With evGW@r2SCAN, we obtain for rhombohedral ordered Mg0.5Cd0.5O [R3m, No. 160] a calculated band gap of 2.74 eV.

With PBEsol, we obtain for HgCd3S4 [P-4m2] a lowest optical phonon at the zone centre (negative if imaginary) of 30.30 cm⁻¹, a mean lattice thermal conductivity at 300 K of 2.567 W/(m K), a lattice thermal conductivity across the c axis at 300 K of 3.039 W/(m K), a lattice thermal conductivity along the c axis at 300 K of 1.624 W/(m K) and a mean lattice thermal conductivity at 300 K with a single isotope of each element of 2.618 W/(m K).